Compound & Space group & Theory & Result \\
\hline
CaRh2Zn9 & I41/amd & DFT-r2SCAN & mean atoms-in-molecules (AIM) charge on Ca 1.42 e; mean atoms-in-molecules (AIM) charge on Rh -0.91 e; mean atoms-in-molecules (AIM) charge on Zn 0.04 e \\
antimony & #64 & r2SCAN+rVV10 & mean atoms-in-molecules (AIM) charge on Sb 0.00 e \\
La4GeP2 & Cmcm & r2SCAN+rVV10 & mean atoms-in-molecules (AIM) charge on La 1.41 e; mean atoms-in-molecules (AIM) charge on Ge -1.97 e; mean atoms-in-molecules (AIM) charge on P -1.85 e \\
Cs2RaZn3F12 & #166 & DFT-r2SCAN & mean atoms-in-molecules (AIM) charge on Cs 0.95 e; mean atoms-in-molecules (AIM) charge on Ra 1.78 e; mean atoms-in-molecules (AIM) charge on Zn 1.67 e; mean atoms-in-molecules (AIM) charge on F -0.72 e \\
Ag2AuGe & #216 & DFT-r2SCAN & mean atoms-in-molecules (AIM) charge on Ag 0.12 e; mean atoms-in-molecules (AIM) charge on Au -0.46 e; mean atoms-in-molecules (AIM) charge on Ge 0.23 e \\
orthorhombic Cu2MnGeSe4 & - & DFT-r2SCAN & mean atoms-in-molecules (AIM) charge on Cu 0.43 e; mean atoms-in-molecules (AIM) charge on Mn 1.12 e; mean atoms-in-molecules (AIM) charge on Ge 0.98 e; mean atoms-in-molecules (AIM) charge on Se -0.74 e \\
ScHf2NiCu2Al3 & Amm2 & DFT-r2SCAN & mean atoms-in-molecules (AIM) charge on Sc 1.56 e; mean atoms-in-molecules (AIM) charge on Hf 1.45 e; mean atoms-in-molecules (AIM) charge on Ni -3.07 e; mean atoms-in-molecules (AIM) charge on Cu -2.25 e; mean atoms-in-molecules (AIM) charge on Al 1.04 e \\
RhAu2Zn5 & I4/mmm & DFT-r2SCAN & mean atoms-in-molecules (AIM) charge on Rh -0.70 e; mean atoms-in-molecules (AIM) charge on Au -0.54 e; mean atoms-in-molecules (AIM) charge on Zn 0.35 e \\
Bi2Se2Cl7 & P4/n & r2SCAN+rVV10 & mean atoms-in-molecules (AIM) charge on Bi 1.76 e; mean atoms-in-molecules (AIM) charge on Se 0.34 e; mean atoms-in-molecules (AIM) charge on Cl -0.60 e \\
KNaIrBr6 & #149 & r2SCAN+rVV10 & mean atoms-in-molecules (AIM) charge on K 0.85 e; mean atoms-in-molecules (AIM) charge on Na 0.87 e; mean atoms-in-molecules (AIM) charge on Ir 0.87 e; mean atoms-in-molecules (AIM) charge on Br -0.43 e \\
Sr2AuGaN & #11 & DFT-r2SCAN & mean atoms-in-molecules (AIM) charge on Sr 1.42 e; mean atoms-in-molecules (AIM) charge on Au -1.42 e; mean atoms-in-molecules (AIM) charge on Ga 0.39 e; mean atoms-in-molecules (AIM) charge on N -1.80 e \\
MgAg2In & #225 & DFT-r2SCAN & mean atoms-in-molecules (AIM) charge on Mg 1.59 e; mean atoms-in-molecules (AIM) charge on Ag -0.81 e; mean atoms-in-molecules (AIM) charge on In 0.03 e \\
EuGe(BO3)2 & #148 & DFT-r2SCAN & mean atoms-in-molecules (AIM) charge on Eu 1.69 e; mean atoms-in-molecules (AIM) charge on Ge 2.62 e; mean atoms-in-molecules (AIM) charge on B 2.42 e; mean atoms-in-molecules (AIM) charge on O -1.52 e \\
Ag2TaNbO6 & P21212 & DFT-r2SCAN & mean atoms-in-molecules (AIM) charge on Ag 0.72 e; mean atoms-in-molecules (AIM) charge on Ta 3.03 e; mean atoms-in-molecules (AIM) charge on Nb 2.90 e; mean atoms-in-molecules (AIM) charge on O -1.23 e \\
KTmSe2 & R-3m & r2SCAN+rVV10 & mean atoms-in-molecules (AIM) charge on K 0.79 e; mean atoms-in-molecules (AIM) charge on Tm 1.92 e; mean atoms-in-molecules (AIM) charge on Se -1.36 e \\
Y4Mg3Ni2 & P2/m & DFT-r2SCAN & mean atoms-in-molecules (AIM) charge on Y 1.25 e; mean atoms-in-molecules (AIM) charge on Mg -0.18 e; mean atoms-in-molecules (AIM) charge on Ni -2.23 e \\
Ca2CuZn3Ge4 & #115 & DFT-r2SCAN & mean atoms-in-molecules (AIM) charge on Ca 1.42 e; mean atoms-in-molecules (AIM) charge on Cu -0.14 e; mean atoms-in-molecules (AIM) charge on Zn 0.01 e; mean atoms-in-molecules (AIM) charge on Ge -0.68 e \\
K5Te3 & #87 & r2SCAN+rVV10 & mean atoms-in-molecules (AIM) charge on K 0.77 e; mean atoms-in-molecules (AIM) charge on Te -1.28 e \\
iridium(IV) sulfide & #62 & DFT-r2SCAN & mean atoms-in-molecules (AIM) charge on Ir 0.60 e; mean atoms-in-molecules (AIM) charge on S -0.30 e \\
C20H36Sn2 & #2 & r2SCAN+rVV10 & mean atoms-in-molecules (AIM) charge on Sn 1.58 e; mean atoms-in-molecules (AIM) charge on C -0.19 e; mean atoms-in-molecules (AIM) charge on H 0.02 e \\
YCr2Si2C & #123 & DFT-r2SCAN & mean atoms-in-molecules (AIM) charge on Y 1.73 e; mean atoms-in-molecules (AIM) charge on Cr 0.73 e; mean atoms-in-molecules (AIM) charge on Si -0.85 e; mean atoms-in-molecules (AIM) charge on C -1.49 e \\
ScPt2Sn & #63 & DFT-r2SCAN & mean atoms-in-molecules (AIM) charge on Sc 1.71 e; mean atoms-in-molecules (AIM) charge on Pt -1.19 e; mean atoms-in-molecules (AIM) charge on Sn 0.66 e \\
HfCuZn2 & Cmcm & DFT-r2SCAN & mean atoms-in-molecules (AIM) charge on Hf 1.53 e; mean atoms-in-molecules (AIM) charge on Cu -0.80 e; mean atoms-in-molecules (AIM) charge on Zn -0.37 e \\
Mg5PdIn2Ga2 & #127 & DFT-r2SCAN & mean atoms-in-molecules (AIM) charge on Mg 1.48 e; mean atoms-in-molecules (AIM) charge on Pd -2.72 e; mean atoms-in-molecules (AIM) charge on In -0.50 e; mean atoms-in-molecules (AIM) charge on Ga -1.84 e \\